Computed values

With PBEsol ΔSCF on r2SCAN+rVV10 geometries, we obtain for a Ti atom (in C7H11NTi; bonded to N and 5 C, and to 2 O of the surface) of the adsorbed product of the step O-H* + O-Ti(C5H5)(NMe2)2* → (O)2Ti(C5H5)(NMe2)* + HNMe2 (earlier: TiCp(NMe2)3 binds at O-H and loses NMe2 as HNMe2) on hydroxylated anatase TiO2(001), with 4.7 terminal OH per nm² (coverage 0.78 per nm²) (remark: its lab check passed, but had no case like this; the real surface's full reconstruction is left out; its calibration, in a metal, may not carry over; the product may have lower forms; less sure for a transition metal in a compound) a Ti 2p3/2 binding energy (referenced to the vacuum level of the adsorbate-free surface, calibrated to one measured line) of 461.65 eV.

Calculations on a surface Ti atom (bonded to 5 N, and to N of the adsorbate; 0.2 Å above the adsorbate-free surface's top heavy atom) beside the adsorbed product of the step NH3 → NH2* + H* (NH3 dissociates at a bond to H) on bare (100) face of TiN (areal coverage of 0.86 per square nanometer) with PBEsol ΔSCF on r2SCAN+rVV10 geometries (remark: its lab check passed, but had no case like this; the program warned about the relaxation's electronic state; its calibration, in a metal, may not carry over; the product may have lower forms) yield a binding energy of the Ti 2p3/2 photoemission line (zero at the Fermi level, calibrated using one measured line) of 455.30 eV.

With r2SCAN ΔSCF on r2SCAN+rVV10 geometries, we obtain for a surface Ti atom (bonded to 7 Si, and to O and C of the adsorbate; level with the adsorbate-free surface's top heavy atom; one of 2 alike) beside intact adsorbed dicobalt hexacarbonyl tert-butylacetylene on bare TiSi2 (001) substrate (C54 phase) (areal coverage of 0.64 per square nanometer) (remark: its lab check passed, but had no case like this; the thin slab distorts; the surface is metastable, as it has a lower form; partly dissociated, with a bond stretched by over 18%; its calibration, in a metal, may not carry over) a binding energy of the Ti 2p3/2 photoemission line (zero at the Fermi level, calibrated using one measured line) of 454.01 eV.

Calculations on a surface Ti atom (bonded to H and 9 Ti; 0.1 Å below the adsorbate-free surface's top heavy atom; one of 2 alike) beside reacted SiMe3(NMe2) (split into C5H14NSi (on Ti) and H (on Ti)) on bare Ti(0001) slab (areal coverage of 0.84 per square nanometer) with r2SCAN ΔSCF on r2SCAN+rVV10 geometries (remark: its lab check passed, but had no case like this; other products may be lower) yield a binding energy of the Ti 2p3/2 photoemission line (zero at the Fermi level, calibrated using one measured line) of 453.65 eV, a XPS chemical shift of Ti 2p3/2 from the substrate component of -0.08 eV, an initial-state part of BE(Ti 2p3/2) − BE(substrate Ti 2p3/2) of 0.06 eV and a final-state component of the Ti 2p3/2 CLS (referenced to the substrate line) of -0.14 eV.

With LAK ΔSCF on r2SCAN geometries, we obtain for a Ti atom (bonded to 2 N at 2.07 to 2.08 Å, 3 O at 2.11 to 2.58 Å and 1 Cl at 2.35 Å; bonded to the added Cl; in the electrode's outer plane that the polarization points towards) at Cl on N's site (0.9 Å into the electrode from the electrode's outer plane that the polarization points towards) in a stack of orthorhombic Hf0.5Zr0.5O2 thin film between (111)-oriented TiN electrodes, with 5.6 additional oxygen atoms per square nanometer (remark: atoms' shifts narrowly missed their lab check; one small model of the interface; the oxide has a head-to-head domain wall) a Ti 2p3/2 CEBE (zero at EF, scale calibrated to one measured line) of 454.11 eV and a ΔEB(Ti 2p) relative to the electrode-interior average without the defect of -0.91 eV.